DFT results

| Formula | Case | Functional | Remark | Result |
|---|---|---|---|---|
| shorted capacitor of wurtzite Al0.67Sc0.33N (0001) on Ti-ended TiN(111) and under W(110) | 8 cation planes thick, ordered alloy with zigzag chains of the rarer cation, rock-salt TiN and bcc W strained to fit the film, abrupt single-domain model, polarized toward the top interface | TASK on r2SCAN+rVV10 geometries | the same calculation in HSE06 missed its lab check; the bottom electrode is strained by up to 5.6% | conduction-band offset from the electrode Fermi level (P away from the interface) 0.94 eV; n-type Schottky barrier with polarisation pointing towards the interface 1.87 eV; hole SBH at the interface on the tail side of the polarization vector 3.08 eV; Φ$_{p}$ (P pointing toward the interface) 2.14 eV |
| ferroelectric Pca2_1 Hf$_{0.5}$Zr$_{0.5}$O$_{2}$(001) film sandwiched between Ti-terminated TiN(111) electrodes under short-circuit conditions | t = 8 cation planes, cation-ordered alloy, rock-salt TiN strained to lattice-match the film, sharp single-domain model, P measured from the cubic fluorite phase, Al substituted for the electrode metal in its first plane at the top interface, P directed toward the top interface | spin-polarized r2SCAN+rVV10 on geometries relaxed without spin | the same calculation in HSE06 missed its lab check; electrons in the film probably pin an interface's barrier; the film became distorted at an interface | conduction-band offset from the electrode Fermi level (P away from the interface) 0.94 eV; n-type Schottky barrier with polarisation pointing towards the interface 0.28 eV; hole SBH at the interface on the tail side of the polarization vector 3.66 eV; Φ$_{p}$ (P pointing toward the interface) 4.32 eV |
| MFM capacitor at 0 V (ferroelectric: tetragonal P4mm KNbO$_{3}$ (001), both electrodes: Ag (001)) | 17 cation planes thick, ending in NbO2, fcc Ag strained to fit the film, started as one domain, polarity named as it started | PBEsol on r2SCAN+rVV10 geometries | the same calculation in HSE06 missed its lab check; the film split into two opposed domains, so its polarization and field are only means; sensitive to the k-mesh; carriers spilled into the film in r2SCAN+rVV10, so barriers and fields reflect a pinned band edge, not the interface; rough, as the potential in the film isn't linear | conduction-band offset from the electrode Fermi level (P away from the interface) -0.50 eV; n-type Schottky barrier with polarisation pointing towards the interface -0.46 eV; hole SBH at the interface on the tail side of the polarization vector 2.01 eV; Φ$_{p}$ (P pointing toward the interface) 1.97 eV |
| ferroelectric Pca2_1 Hf$_{0.5}$Zr$_{0.5}$O$_{2}$(001) film sandwiched between W(110) electrodes under short-circuit conditions | film 8 cation planes thick, ordered alloying, bcc W at the film's in-plane lattice constant, sharp monodomain, cubic fluorite reference for P, Mo monolayer substituting the top electrode's film-side first plane, polarization pointing from the bottom interface toward the top | TASK on r2SCAN+rVV10 geometries | the same calculation in HSE06 missed its lab check | conduction-band offset from the electrode Fermi level (P away from the interface) 1.83 eV; n-type Schottky barrier with polarisation pointing towards the interface 1.92 eV; hole SBH at the interface on the tail side of the polarization vector 3.53 eV; Φ$_{p}$ (P pointing toward the interface) 3.43 eV |
| ferroelectric Pca2_1 ZrO$_{2}$(111) film sandwiched between Ru(0001) electrodes under short-circuit conditions | 6 cation planes thick, hcp Ru strained to fit the film, abrupt single-domain model, polarization counted from cubic fluorite, with 1/2 F added for each outermost cation at its top interface, polarized toward the top interface | LDA on r2SCAN+rVV10 geometries | the same calculation in HSE06 missed its lab check; rough, as the potential in the film isn't linear; the film became distorted at an interface | conduction-band offset from the electrode Fermi level (P away from the interface) 1.44 eV; n-type Schottky barrier with polarisation pointing towards the interface 1.62 eV; hole SBH at the interface on the tail side of the polarization vector 2.42 eV; Φ$_{p}$ (P pointing toward the interface) 2.24 eV |
| MFM capacitor at 0 V (ferroelectric: tetragonal P4mm BaTiO$_{3}$ (001), both electrodes: Ag (001)) | N = 17 cation planes, TiO$_{2}$-ended film, epitaxially strained fcc Ag electrodes, abrupt interfaces, one polar domain | PBEsol in Quantum ESPRESSO on r2SCAN+rVV10 geometries | the same calculation in HSE06 missed its lab check; sensitive to the k-mesh; sensitive to spin; carriers spilled into the film in r2SCAN+rVV10, so barriers and fields reflect a pinned band edge, not the interface | conduction-band offset from the electrode Fermi level (P away from the interface) -0.21 eV; n-type Schottky barrier with polarisation pointing towards the interface -0.29 eV; hole SBH at the interface on the tail side of the polarization vector 2.01 eV; Φ$_{p}$ (P pointing toward the interface) 2.09 eV |
| shorted thin-film capacitor of wurtzite-structured Al$_{0.86}$Sc$_{0.14}$N(0001) with V-terminated VN(111) as top and bottom electrodes | monodomain ordered-alloy ferroelectric (zigzag minority-cation chains) 8 cation layers thick, B1 VN constrained to its in-plane lattice, abrupt interfaces | RPBE on r2SCAN+rVV10 geometries | the same calculation in HSE06 missed its lab check | conduction-band offset from the electrode Fermi level (P away from the interface) 1.01 eV; n-type Schottky barrier with polarisation pointing towards the interface 1.89 eV; hole SBH at the interface on the tail side of the polarization vector 2.55 eV; Φ$_{p}$ (P pointing toward the interface) 1.67 eV |
| ferroelectric Pca2_1 ZrO$_{2}$(001) film sandwiched between N-terminated ZrN(111) electrodes under short-circuit conditions | 8 cation planes thick, rock-salt ZrN strained to fit the film, single domain, polarization counted from cubic fluorite | PBEsol with a finer k-mesh on r2SCAN+rVV10 geometries | the same calculation in HSE06 missed its lab check; the electrode is strained by up to 6.2%; an electrode reconstructed; an interface reacted | conduction-band offset from the electrode Fermi level (P away from the interface) 1.85 eV; n-type Schottky barrier with polarisation pointing towards the interface 1.27 eV; hole SBH at the interface on the tail side of the polarization vector 2.05 eV; Φ$_{p}$ (P pointing toward the interface) 2.63 eV |
| ferroelectric Pca2_1 Hf$_{0.5}$Zr$_{0.5}$O$_{2}$(001) film sandwiched between Mo(110) electrodes under short-circuit conditions | film: ordered alloy of 8 cation planes, biaxial strain: +2%, electrodes: bcc Mo strained to the film, interfaces: abrupt, single domain, P reference: cubic fluorite | RPBE on r2SCAN+rVV10 geometries | the same calculation in HSE06 missed its lab check | n-type Schottky barrier with polarisation pointing towards the interface 1.43 eV |
| wurtzite AlN(0001) sandwiched between short-circuited Ru(0001) electrodes | 8 cation planes thick, hcp Ru strained to fit the film, abrupt single-domain model, with 1/3 N removed for each outermost cation at its top interface, polarized toward the top interface | PBEsol with a finer k-mesh on r2SCAN+rVV10 geometries | the same calculation in HSE06 missed its lab check; a band edge may be pinned at the Fermi level | conduction-band offset from the electrode Fermi level (P away from the interface) 2.45 eV; n-type Schottky barrier with polarisation pointing towards the interface 0.19 eV; hole SBH at the interface on the tail side of the polarization vector 1.69 eV; Φ$_{p}$ (P pointing toward the interface) 3.95 eV |
| MFM capacitor at 0 V (ferroelectric: Pca21 Hf$_{0.5}$Zr$_{0.5}$O$_{2}$ (111), both electrodes: Ir (111)) | 6 cation planes thick, ordered alloy, fcc Ir strained to fit the film, abrupt single-domain model, polarization counted from cubic fluorite, with 1/2 F added for each outermost cation at its top interface, polarized toward the top interface | HSE06 band edges on the r2SCAN+rVV10 line-up | this method missed its lab check | conduction-band offset from the electrode Fermi level (P away from the interface) 2.63 eV; n-type Schottky barrier with polarisation pointing towards the interface 2.90 eV; hole SBH at the interface on the tail side of the polarization vector 3.17 eV; Φ$_{p}$ (P pointing toward the interface) 2.90 eV |
| a shorted capacitor of wurtzite Al0.67Sc0.33N (0001) on Pt(111) and under W-ended WN(0001) | 8 cation planes thick, ordered alloy with zigzag chains of the rarer cation, fcc Pt and NiAs-type WN strained to fit the film, abrupt single-domain model, polarized away from the top interface | PBEsol on r2SCAN+rVV10 geometries | the same calculation in HSE06 missed its lab check | conduction-band offset from the electrode Fermi level (P away from the interface) 0.55 eV; n-type Schottky barrier with polarisation pointing towards the interface 1.92 eV; hole SBH at the interface on the tail side of the polarization vector 2.38 eV; Φ$_{p}$ (P pointing toward the interface) 1.01 eV |